Calculated properties

alpha-cristobalite SiO<sub>2</sub> [P4<sub>1</sub>2<sub>1</sub>2], neutral vacancy on the O sublattice, supercell size: 24 atoms, chemical potential limit: O-rich by LDA -> formation energy 5.4 eV
BaPb3 [R-3m], (0001) surface, 22.9 Å film by PBEsol -> work function 3.2 eV